Computed values

We ran HSE06 on r²SCAN geometries on an O atom (bonded to 1 Ga and 3 Zn; to 1 Ga and 2 Zn without the defect; 2.46 Å from the defect) at interstitial H (charge -1; as H on metal; nearest metals Zn at 1.7 Å, Zn at 1.7 Å, Zn at 2.4 Å, Zn at 2.5 Å and Zn at 3.0 Å) in a-InGaZnO4 model prepared by cooling at 270 K/ps (remark: such values missed their lab check; a learned potential made the glass; usually not the lowest form at this charge) and found that its nuclear quadrupole coupling constant C_Q of ¹⁷O is -3.76 MHz.